Formula & Space group & Case & Functional & Remark & Result \\
\hline
SnBi2Te4 & I-4m2 & +1% uniaxial strain along [001] & PBEsol & - & strain energy E_s 0.984 meV/atom; σ_uniaxial (tensile > 0) 0.928 GPa \\
Ga5N2P2As & R3m & under uniaxial strain of +1% in the [0001] direction & PET-MAD-S 1.6 (machine-learned potential) & - & strain energy E_s 0.947 meV/atom; σ_uniaxial (tensile > 0) 1.842 GPa \\
SiSn & Fmmm & -3.6% biaxial strain in the (010) plane & PET-OMat-S (machine-learned potential) & - & strain energy E_s 24.62 meV/atom; direction-averaged in-plane stress σ_ip (positive for tension) -3.853 GPa \\
Na2O (disodium oxide) & Fm-3m & under uniaxial strain of -2.4% in the [111] direction & PET-OMat-S+D3(BJ) (machine-learned potential) & - & strain energy E_s 1.755 meV/atom; σ_uniaxial (tensile > 0) -1.726 GPa \\
Sc3YIn2Ga3N9 & P31m & -1% uniaxial strain along [1-100] & PBEsol & - & strain energy E_s 0.936 meV/atom; σ_uniaxial (tensile > 0) -2.618 GPa \\
zincblende gallium antimonide & F-43m & (001)-plane biaxial strain: +2% & RPBE+D3 & - & strain energy E_s 5.273 meV/atom; direction-averaged in-plane stress σ_ip (positive for tension) 1.425 GPa \\
Al2O3 (aluminium oxide) & R3m & (0001)-plane biaxial strain: +1.5% & LDA & - & strain energy E_s 6.857 meV/atom; direction-averaged in-plane stress σ_ip (positive for tension) 8.188 GPa \\
In2Al2AsSb3 & Pmm2 & under biaxial strain of +1.6% in the (100) plane, other dimensions fixed & PET-OMAD-S (machine-learned potential) & - & strain energy E_s 5.288 meV/atom; direction-averaged in-plane stress σ_ip (positive for tension) 1.725 GPa \\
HfSnPtSe6 & P3m1 & -1% uniaxial strain along [1-100] & LDA & - & strain energy E_s 0.760 meV/atom; σ_uniaxial (tensile > 0) -1.081 GPa \\
CsTaS3 & P63mc & (0001)-plane biaxial strain: +1% & PET-OMat-S (machine-learned potential) & - & strain energy E_s 0.519 meV/atom; direction-averaged in-plane stress σ_ip (positive for tension) 0.263 GPa \\
CuAlTi2O6 & R3 & (0001)-plane biaxial strain: -1.5% & rigid-ion Morse (force field) & - & strain energy E_s 6.289 meV/atom; direction-averaged in-plane stress σ_ip (positive for tension) -7.258 GPa \\
SnGe2SiO8 & Immm & under uniaxial strain of +3% in the [001] direction & rigid-ion Morse (force field) & - & strain energy E_s 9.403 meV/atom; σ_uniaxial (tensile > 0) 9.905 GPa \\
SnSi2Ge3 & C222 & +2% biaxial strain in the (001) plane & GFN1-xTB (tight binding) & - & strain energy E_s 5.783 meV/atom; direction-averaged in-plane stress σ_ip (positive for tension) 1.859 GPa \\
Ba2TiPbO6 & Amm2 & +4.5% [001]/[010] shear strain & PBEsol & - & strain energy E_s 5.037 meV/atom; τ 2.433 GPa \\
Th2CeO6 & Immm & under uniaxial strain of -1.6% in the [001] direction & PBEsol & - & strain energy E_s 2.524 meV/atom; σ_uniaxial (tensile > 0) -3.629 GPa \\
Cd4S3Te & P3m1 & under biaxial strain of -3.6% in the (0001) plane, other dimensions fixed & vdW-DF-C09 & - & strain energy E_s 29.58 meV/atom; direction-averaged in-plane stress σ_ip (positive for tension) -5.207 GPa \\
BaSrNb2O6 & P4/mmm & (001)-plane biaxial strain: -0.75% & PBEsol & doubtful & strain energy E_s 1.928 meV/atom \\
ZrSiC2 & Cm & under uniaxial strain of -1% in the [001] direction & PBE & - & strain energy E_s 1.281 meV/atom; σ_uniaxial (tensile > 0) -3.259 GPa \\
HfTa4C5 & C2/m & +3% shear strain between [010] and [001] & PET-OMAD-S (machine-learned potential) & - & strain energy E_s 6.675 meV/atom; τ 6.420 GPa \\
shandite Ni3Sn2S2 & - & (10-10)-plane biaxial strain: -0.5% & PET-OMat-S (machine-learned potential) & - & strain energy E_s 0.328 meV/atom; direction-averaged in-plane stress σ_ip (positive for tension) -0.648 GPa \\
PbZnTe2 & - & sheet, +0.5% in-plane biaxial strain & PBE & - & strain energy E_s 0.342 meV/atom; mean in-plane 2D stress (positive = tensile) 0.305 N/m \\
Cd4SeTe3 & R3m & (10-10)-plane biaxial strain: +1% & optB88-vdW & - & strain energy E_s 1.157 meV/atom; direction-averaged in-plane stress σ_ip (positive for tension) 0.526 GPa \\
Fe3Pt2Co3 & P-4m2 & +1% biaxial strain in the (001) plane, other dimensions held & PET-OMat-S (machine-learned potential) & - & strain energy E_s 2.779 meV/atom; direction-averaged in-plane stress σ_ip (positive for tension) 3.461 GPa \\
4H-germanium & P63/mmc & (0001)-plane biaxial strain: +1.2% & PET-OMat-S (machine-learned potential) & - & strain energy E_s 2.876 meV/atom; direction-averaged in-plane stress σ_ip (positive for tension) 1.562 GPa \\
InPS2Te2 & C2 & (001)-plane biaxial strain: -3% & PBE+D3(BJ) & - & strain energy E_s 5.922 meV/atom; direction-averaged in-plane stress σ_ip (positive for tension) -1.116 GPa \\
SnSi5C2 & Cm & under biaxial strain of +3% in the (001) plane, other dimensions fixed & MACE-MPA-0 (machine-learned potential) & - & strain energy E_s 18.68 meV/atom; direction-averaged in-plane stress σ_ip (positive for tension) 5.560 GPa \\
HgCd2S2Se & P3m1 & under biaxial strain of -2.4% in the (0001) plane, other dimensions fixed & Stillinger-Weber (force field) & - & strain energy E_s 14.03 meV/atom; direction-averaged in-plane stress σ_ip (positive for tension) -3.779 GPa \\
WMoS2Se2 & - & sheet, +1.6% in-plane biaxial strain & PBE & - & strain energy E_s 7.188 meV/atom; mean in-plane 2D stress (positive = tensile) 2.281 N/m \\
pyrochlore bismuth pyrostannate & Fd-3m & under uniaxial strain of -2% in the [001] direction & MACE-MPA-0 (machine-learned potential) & - & strain energy E_s 3.557 meV/atom; σ_uniaxial (tensile > 0) -4.072 GPa \\
In2Ga3AlSb6 & P3m1 & under biaxial strain of +1% in the (0001) plane, other dimensions fixed & PET-MAD-S 1.6 (machine-learned potential) & - & strain energy E_s 2.202 meV/atom; direction-averaged in-plane stress σ_ip (positive for tension) 1.108 GPa \\
8H-silicon carbide & P63mc & under uniaxial strain of +1.6% in the [1-100] direction & Tersoff (force field) & - & strain energy E_s 3.968 meV/atom; σ_uniaxial (tensile > 0) 7.849 GPa \\
zincblende hafnium monocarbide & F-43m & under uniaxial strain of -1.5% in the [001] direction & PBE & - & strain energy E_s 0.364 meV/atom; σ_uniaxial (tensile > 0) -0.358 GPa \\